crystal & symmetry & system & theory & remark & result \\
\hline
hydrogen-terminated silicon (100)-(2×1) with one hydrogen atom at each end of every dimer & - & band of the antisymmetric deformation of CH3 bonded to N (the higher in wavenumber of 2 such; one mode per cell) at the reacting site after the step Si-H* + Hf(NEtMe)4 → Si-NEtMe* + HfH(NEtMe)3, 1.2 nm² per periodic cell & rev-vdW-DF2 & not checked against measurements; the product may have lower forms & infrared intensity per cell for polarization perpendicular to the surface 0.0 km/mol \\
zinc-blende boron nitride & - & vanadium-for-B substitution, charge 0, spin 1, about Td symmetry, nucleus: V with 4 N at 1.83 Å, part of the defect and with the most spin & PBEsol on HSE06 geometries & - & spin-up minus spin-down electron count in the atom's Voronoi cell 1.722 electrons \\
cubic magnesium oxide & Fm$\bar{3}$m & Ti–H defect pair ($\mathrm{Ti_{Mg}}$–$\mathrm{H_{i}}$), 0 charge state, S = 1/2, symmetry close to Cs & r2SCAN on HSE06 geometries & - & summed spin population Σρ(H) 0.01 electrons; summed spin population Σρ(Mg) 0.02 electrons; summed spin population Σρ(O) 0.09 electrons; summed spin population Σρ(Ti) 0.89 electrons \\
gas-phase ion-pair formation e⁻ + Mo(NtBu)(NMe2) → Mo(NtBu)⁻ + NMe2⁺ (rearranged) + e⁻ & - & - & ωB97M-V//ωB97X-D3(BJ) & not checked against measurements; far from the other functionals & thermochemical threshold at 0 K 8.41 eV \\
amorphous SiO2 with 4.1 OH per nm² & - & band of the antisymmetric Si-O stretch of OH bonded to Si (one mode per cell) at the reacting site before the step (O)2Hf(NEtMe)2* + H2O → (O)2Hf(NEtMe)(OH)* + HNEtMe (earlier: Hf(NEtMe)4 binds at O-H and loses NEtMe as HNEtMe, then the grafted group loses NEtMe as HNEtMe to another O-H), 1.5 nm² cell & DFT-PBEsol & such values missed their lab check in r2SCAN+rVV10; one small patch, and a learned potential made the glass & harmonic normal-mode frequency 1011 cm-1 \\
germanium-I & - & S–vacancy defect pair (SGe–VGe), at the measured lattice, charge 0, atom: Ge with 1 S at 2.42 Å and 3 Ge at 2.45 to 2.48 Å, 2.4 Å from the defect & r2SCAN ΔSCF & such values missed their lab check; the ground state's spin is unsure; one k-point can split like atoms by about 0.3 eV & Ge 2p XPS chemical shift relative to the defect-free host 0.59 eV; initial-state component of the germanium 2p XPS chemical shift, referenced to the defect-free host 0.53 eV; final-state relaxation contribution to the Ge 2p BE shift from the perfect-lattice value 0.06 eV \\
non-crystalline In–Ga–Zn oxide with [In]:[Ga]:[Zn] = 2:1:3 & - & O atom (bonded to 1 Ga and 3 Zn; 3.59 Å from the defect) at an O vacancy holding two H (charge +2; as one H on metal and a hydroxyl; the missing O was bonded to 3 In and 1 Zn; nearest metals In at 2.1 Å, In at 2.1 Å, Zn at 2.5 Å, In at 2.6 Å and Zn at 3.2 Å) & DFT (r2SCAN) & such values missed their lab check; a learned potential made the glass & ¹⁷O quadrupolar coupling constant C_Q -3.13 MHz; asymmetry parameter η of the electric field gradient tensor 0.64 \\
C & Fd-3m & O on C's site next to a vacancy of C, net spin 0 μB at charge +2 and 1 μB at charge +1 & DFT (r2SCAN) & may be a broken-symmetry spin state; one charge would lose its carrier to a band; such energies were too low in their lab check & vertical emission energy for radiative electron capture at charge state +2 4.29 eV; vertical optical ionization energy, hole to the valence band, initial charge state +2 0.07 eV \\
bixbyite indium oxide & - & B-for-O substitution (BO), q = +5, B relaxed into a vacancy–B_i-like complex, phonon–electron scattering omitted, n$_{def}$ = 1 × 10^20 cm^-3 & HSE06 (partly with r2SCAN force constants) + T-matrix and Boltzmann transport & the same calculation in r2SCAN missed its lab check on dopants that give free carriers & average defect scattering rate of 0.5 THz phonons from mass contrast alone 2.9e-05 ns⁻¹; average defect scattering rate of 1 THz phonons from mass contrast alone 0.00044 ns⁻¹; average defect scattering rate of 1.5 THz phonons from mass contrast alone 0.0021 ns⁻¹; average defect scattering rate of 2 THz phonons from mass contrast alone 0.0064 ns⁻¹; average defect scattering rate of 3 THz phonons from mass contrast alone 0.024 ns⁻¹; average defect scattering rate of 4 THz phonons from mass contrast alone 0.028 ns⁻¹ \\
subsurface interstitial N under the Si-terminated TaSi2(10-12) surface & - & the most weakly bound atom of an adsorbed layer of 9.8 N atoms/nm² (10 per cell), with the others left on the surface, most stable site 2.15 to 4.3 Å deep & rev-vdW-DF2 & the layer reconstructs the surface, and other reconstructions may be lower & height of N relative to the top atomic plane of the clean surface -2.35 Å; nearest N–Si separation 1.76 Å; nearest N–Ta separation 2.01 Å; distance from N to its nearest N neighbor in the adlayer 2.84 Å; atoms-in-molecules (AIM) charge of nitrogen -1.90 e \\
non-crystalline In–Ga–Zn oxide with [In]:[Ga]:[Zn] = 1:4:1 & - & H atom (neighbours Ga at 1.68 Å (which has 4 O), In at 2.02 Å (5 O); nearest O at 2.60 and 2.85 Å) at an O vacancy holding one H (charge 0; as H on metal; the missing O was bonded to 1 In, 1 Ga and 1 Zn; nearest metals In at 1.9 Å, Ga at 1.9 Å, Zn at 2.3 Å, Ga at 3.5 Å and Ga at 3.7 Å) & HSE06 on r2SCAN geometries & a learned potential made the glass; it may ionize in a larger cell; this form is never the stable one in HSE06 & N$_{s}$↑ − N$_{s}$↓ in the atom's PAW sphere 0.012 electrons \\
tin substituting for gallium together with added fluorine near the amorphous Al$_{2}$O$_{3}$/amorphous InGaZnO$_{4}$ interface & - & 0.6 angstroms inside the InGaZnO$_{4}$ (amorphous) from interface 1 & hybrid DFT (HSE06) & one site in one model; the passivant doesn't stay bonded at the defect; its depth differs with its charge; not checked against measurements & reaction energy of passivation with F$_{2}$ as the atomic reservoir, E$_{F}$ at midgap of amorphous InGaZnO$_{4}$ (negative if exothermic) -2.10 eV; defect passivation energy using HF precursor, 1/2 H$_{2}$ released, mid-gap Fermi level of amorphous InGaZnO$_{4}$ (negative = energy released) 0.80 eV \\
OH⁻-induced Ge–Ge cleavage of Ge(GeH$_{3}$)(OH)$_{2}$-GeH$_{3}$ in water (cluster model for Ge) & - & +1 explicit H2O, [etchant] = 1 M, associative route & LC-ωPBE-D3(BJ)/SMD//B3LYP-D4 & this method missed its lab check; the change with temperature is unreliable; with so few waters the barrier may be far off; ωB97M-V's barriers for Ge and SiGe are far above those from measured etch rates & decadic logarithm of the Eyring–Polanyi rate per bond in s⁻¹ at 80 °C with etchant at 1 mol dm⁻³ 3.1 \\
the gas-phase reaction Zr(N(CH3)2)4 + Si(NH2)4 → Zr(N(CH3)2)3(NH2) + Si(NH2)3(N(CH3)2) & - & second reactant: a molecular model of an amino group; surface modeled: silicon nitride & PW6B95-D3(BJ)//ωB97X-D3(BJ) & not checked against measurements & 298 K reaction enthalpy 9.8 kJ/mol \\
GaN:In (16.7 cat%), layered hexagonal structure with the layers fixed flat & - & in-plane lattice fixed to that of wurtzite (0001) at -2% biaxial strain, one Ga$_{40}$In$_{8}$N$_{48}$ special quasirandom structure & DFT-PBEsol & not checked against measurements & cell parameter a 3.176 Å; unit-cell edge c 5.763 Å \\
wurtzite gallium nitride & P6$_{3}$mc & Mn–S defect pair (MnGa–SN), charge +1, spin 2, about Cs symmetry, nucleus: S with 3 Ga at 2.24 to 2.26 Å and 1 Mn at 2.34 Å, part of the defect, 2.34 Å from the atom with the most spin & r2SCAN on HSE06 geometries & the isotropic part lacks core polarization & isotropic hyperfine parameter a for ³³S 13.5 MHz; b(³³S) [A∥ = a + 2b] 1.30 MHz \\
Ag solute at the fcc Ir Σ5 (001) twist grain boundary & - & area per solute atom of 0.74 nm² & RPBE & only its sign in r2SCAN was checked against measurements & effect of solute on work of separation, per solute atom, Rice-Wang (positive = cohesion-enhancing, negative = embrittling), without solute rearrangement to other surface sites -0.91 eV \\
parallel bilayer of CdI2-type PbCl2 in AbC CaB stacking & - & anion positions in capital letters, lowest atomic plane first & DFT (LDA) & not checked against measurements & relative energy with respect to AbC AbC stacking 65.96 meV per unit cell; d$_{int}$ (distance between the layers' facing atomic planes) 3.506 Å \\
a single Pd adatom on monolayer 1T-ZrS2 & - & - & rev-vdW-DF2 & the same calculation in r2SCAN+rVV10 missed its lab check on barriers & surface migration energy by the hopping mechanism, easiest direction 0.764 eV \\
cubic trimolybdenum silicide & Pm$\bar{3}$n & Fe diffusion by exchange with a vacancy, on the Mo sublattice, in a pair with one Mo vacancy & RPBE on r2SCAN geometries & - & μ(Fe) at the transition state 1.49 μB \\
single nickel adatom at the B-type step edge, with its triangular microfacet, on silver (111) & - & - & transition-state theory on r2SCAN+rVV10 & this method missed its lab check on barriers & rate constant k(25 °C) per path for hops along the step's lower edge 1.2e+07 s⁻¹; rate constant k(100 °C) per path for hops along the step's lower edge 1.4e+08 s⁻¹; rate constant k(250 °C) per path for hops along the step's lower edge 2.2e+09 s⁻¹; rate constant k(400 °C) per path for hops along the step's lower edge 1e+10 s⁻¹ \\
an extra Bi atom in porous organosilicate glass (SiCOH) with two methyl groups to three Si & - & charge -1, Fermi level at mid-gap, mean over cells' lowest sites & r2SCAN+rVV10 on r2SCAN geometries & not checked against measurements; the glass is a bond-switching model & dissolution energy relative to bulk Bi 4.08 eV; formation energy with μ_Bi set to the energy of an isolated Bi atom 1.54 eV \\
bare Al(111) slab & - & C atom (in C8H13Pt; bonded to 3 C and Pt) of the adsorbed product of the step Pt(MeCp)Me3 → Pt(MeCp)Me2* + Me*, surface concentration Γ = 0.91 nm⁻² & RPBE ΔSCF on r2SCAN+rVV10 geometries & its lab check passed, but had no case like this; the product may have lower forms; a charge-transfer final state, so the main line may lie higher & C 1s BE (vs. E$_{F}$, one-point calibration to experiment) 284.98 eV \\
a-InGaZnO$_{4}$ (cooling rate 3 K/ps) & - & Ga atom (neighbours O at 1.75, 1.77 and 1.78 Å; nearest metal Ga at 3.07 Å; 2.72 Å from the defect) at an O vacancy (charge +2; the missing O was bonded to 1 Ga and 2 Zn; nearest metals Zn at 2.2 Å, Ga at 2.7 Å, Zn at 2.8 Å, Zn at 3.0 Å and Ga at 3.5 Å) & HSE06 on r2SCAN geometries & such values missed their lab check; a learned potential made the glass; includes a lasting rearrangement of the glass & NQCC C_Q for Ga-71 64.8 MHz; asymmetry parameter η of the electric field gradient tensor 0.18 \\
O on C's site with added H near the interface of nitrided SiO2 on the polar faces of 4H-SiC & - & interface 1 of nitrided SiO$_{2}$ on Si-face 4H-SiC (0001), 3.3 Å into the 4H-SiC & hybrid DFT (HSE06) & one site in one model; this method missed its lab check & isotropic Si-29 hyperfine coupling constant of the atom with the largest spin density, charge state 0 -455.2 MHz \\
amorphous SiO_x (x = 1.75) in a supercell of composition Si$_{40}$O$_{70}$ & - & reaction Si-Si + NH3 → Si-NH2 + H-Si of one molecule with one Si-Si bond, reaction at one typical bond 2.31 Å long, with 3 O and 1 Si around the attacked silicon and 3 O and 1 Si around the outgoing one, whose remaining bonds lie 104°, 112° and 113° from the reacting bond & r2SCAN+rVV10 & the glass is a bond-switching model; other bonds change too & ΔE$_{ZPE}$ (free gas + empty glass → pre-reactive complex) 0.17 eV; ZPE(TS) − ZPE(free gas) − ZPE(empty glass) 0.01 eV \\
otherwise H-passivated 3C-SiC(001)-2×1 & - & reaction SiCl2(g) + CH3* → CH2(SiHCl2)* (insertion in a surface bond) at a surface Si atom, with an H-terminated Si neighbour, 1.52 nm² supercell & transition-state theory on ωB97M-V//r2SCAN+rVV10 & not checked against measurements & log rate (base 10, s⁻¹ per free site) with the gas at 1 Torr as the initial state, at 1100 °C -4.9; log rate (base 10, s⁻¹ per free site) with the gas at 1 Torr as the initial state, at 1350 °C -3.7; log rate (base 10, s⁻¹ per free site) with the gas at 1 Torr as the initial state, at 1600 °C -2.9; log10 of the surface reaction rate constant in s⁻¹, starting from the adsorbed state, at 1100 °C 4.7 \\
Rh(CH2CHCH2) adsorbed on Al/Rh-terminated RhAl(110) precovered with 11.9 Al per nm² & - & 1.01 nm² cell & rev-vdW-DF2 & this method missed its lab check on clean surfaces; it binds differently on the clean surface & E$_{ads}$ − E$_{ads}$(clean surface), positive if weaker -2.22 eV \\
TiN(111) with a complete NH monolayer at the would-be N positions & - & C atom (in C2H6Al; bonded to 3 H and Al; one of 2 alike) of the adsorbed product of the step N-H* + AlMe3 → N-AlMe2* + CH4, surface concentration Γ = 1.08 nm⁻² & r2SCAN+rVV10 & an idealized termination; the product may have lower forms & shortest C-H bond distance 1.09 Å; largest bond length d(C–H) 1.10 Å; internuclear distance of the carbon-aluminum bond 2.01 Å; height above the topmost non-hydrogen atom of the adsorbate-free surface 2.7 Å \\
non-crystalline In–Ga–Zn oxide with [In]:[Ga]:[Zn] = 10:1:1 & - & O atom (neighbours In at 2.09 Å (which has 5 O), In at 2.13 Å (5 O), In at 2.22 Å (6 O), In at 2.60 Å (6 O)), quenched, defect-free, sample ID 6, 1 eV broadening applied, energy calibrant: measured ZnO peak & r2SCAN with a full core hole & not checked against measurements; a learned potential made the glass & O K-edge XANES peak height (absolute cross section, peak 1 of 3) 0.78 Mb; oxygen K-edge photoabsorption cross section at peak 2 of 3 0.97 Mb; maximum cross-section of the 3rd of 3 peaks in the O K-edge absorption spectrum 0.98 Mb \\
B substituting for Si at the coincidence interface of tetragonal MoSi$_{2}$(110) with Ru(0001) & - & area per solute 1.24 nm², surface cell ratio 7:19, relative rotation 4.2°, residual Ru strain 1.6% / 1.3% & RPBE & the same calculation in r2SCAN missed its lab check; an idealized interface, with no sites tried inside the Ru; the conductor would break within itself first & Rice-Wang ΔW$_{sep}$ per solute, solute retained on the cleaved Ru surface (< 0 embrittling) -0.02 eV \\
monoclinic HfO2 & P21/c & Ca on Hf's site next to a vacancy of O, charge 0, on the O site with 3 Hf at 2.04 to 2.14 Å & DFT (r2SCAN) & such values missed their lab check, which had only other elements; the frozen core may make Hf's shifts 10 to 20% too large & Hf 4f binding energy shift relative to defect-free bulk in the initial-state approximation (single atom 2.8 Å from the defect centre) -0.03 eV; Hf 4f binding energy shift relative to defect-free bulk in the initial-state approximation (single atom 3.2 Å from the defect centre) 0.25 eV; Hf 4f binding energy shift relative to defect-free bulk in the initial-state approximation (single atom 3.7 Å from the defect centre) -0.16 eV \\